- LaSi8Y9 in P21: r2SCAN meta-GGA net moment 0.2 μB/atom
- AlNi6Sn in P4/mmm: r2SCAN meta-GGA net moment 0.0 μB/atom
- Ba6SrCa2 in Fmmm: r2SCAN meta-GGA net moment 0.1 μB/atom
- Y2Ni2Pt5Al in P4/mbm: r2SCAN meta-GGA net moment 0.1 μB/atom
- AuPd2Sc5 in I4/mcm: r2SCAN meta-GGA net moment 0.1 μB/atom
- wolframite-type manganese molybdate: r2SCAN+U net moment 0.0 μB/atom
- Se4V2Zr in Cm: r2SCAN meta-GGA net moment 0.0 μB/atom
- I6LiV2 in C2: r2SCAN+U+rVV10 net moment 0.6 μB/atom
- V12As7 in P-6: r2SCAN meta-GGA net moment 0.0 μB/atom
- IrKMnO6 in P312: r2SCAN meta-GGA net moment 0.0 μB/atom
- Fe2Ta3 in P4/mmm: r2SCAN meta-GGA net moment 0.4 μB/atom
- Fe2GeLaSi in I4mm: r2SCAN meta-GGA net moment 1.1 μB/atom
- MnO5SiZn in P-1: r2SCAN+U net moment 0.0 μB/atom
- Cl2H6MnN2 in C2/m: r2SCAN+U+rVV10 net moment 0.0 μB/atom
- HfMnGe in I4/mmm: r2SCAN meta-GGA net moment 0.0 μB/atom
- Ag2BiLa5 in I4/mcm: r2SCAN meta-GGA net moment 0.1 μB/atom